Calculated properties

r²SCAN+rVV10 gives Bi7WAs8S24 (P1) a cell volume per atom of 23.6 A^3/atom.

DFT-r2SCAN gives α-Li$_{2}$IrO$_{3}$ (#12) a ΔH$_{f}$ of -1.56 eV/atom.

DFT-r2SCAN predicts that La$_{2}$Mn$_{2}$Ge$_{2}$N (#12) has a crystal density of 6.61 g/cm³, an energy above the lowest-energy combination of other phases of -5 meV per atom, a cohesive energy E$_{c}$ of 4.75 eV/atom and an electronic density of states at the Fermi level N(E$_{F}$) of 0.23 per eV per atom.

DFT-r2SCAN gives Ca$_{24}$CrRu$_{5}$O$_{36}$ (#147) a modulus of rigidity of 62 GPa and a Young's modulus E of 158 GPa.

r²SCAN+rVV10, against HSE06's band edges gives an iron-for-copper substitution (Fe$_{Cu}$) in Cu$_{2}$InAlTe$_{4}$ (#82) an E$_{C}$ − E$_{D}$ of 0.96 eV, a deepest defect energy level (above the VBM or below the CBM, whichever is closer) of 0.59 eV, a peak emission energy E$_{em}$ of the defect of 0.87 eV and a classical capture barrier of 1.97 eV.

DFT-r2SCAN predicts that Fe$_{2}$Be$_{3}$B (#194) (elements: metals) has a minimum site-exchange energy of two unlike atoms of 0.13 eV.

band alignment in G0W0 (on r²SCAN's bands) predicts that the (001) surface of LaPSe4 (P21/m) has a quasiparticle ionisation energy (IE) from G_0W_0 of 6.87 eV and a one-shot GW electron affinity at the most stable facet of 4.57 eV.

a search for surface states (r²SCAN) gives InGaN$_{2}$ (#122) (remark: may differ on a face or cut of like energy) a surface band gap (semilocal DFT) of 0.70 eV.

PBE0 predicts that BaLa$_{2}$F$_{8}$ (#12) has a magnetic moment of 0.00 μ_B/atom.

DFT-r2SCAN predicts that Ti3ZnB4 (Pmmm) has a ΔH$_{f}$ of -0.90 eV/atom.

DFT-HSE06 predicts that Ba24Cr7WO48 (Cm) has a theoretical band gap of 1.88 eV.

r²SCAN+rVV10 gives Cd$_{3}$BeSe$_{4}$ (#215) a crystal density of 5.47 g/cm³, an energy above the lowest-energy combination of other phases of 37 meV per atom and a cohesive energy E$_{c}$ of 3.07 eV/atom.

HSEsol gives Sc$_{2}$GeSe$_{4}$ (#227) a ΔH$_{f}$ of -1.39 eV/atom.

r²SCAN+U predicts that HfTiO$_{4}$ (#13) has a cell volume per atom of 10.5 A^3/atom.

r²SCAN+rVV10 gives CaCo$_{2}$Si$_{2}$ (#139) a cell volume per atom of 14.7 A^3/atom.

DFT-HSE06 gives LiAgInF$_{5}$ (#15) a theoretical band gap of 4.03 eV.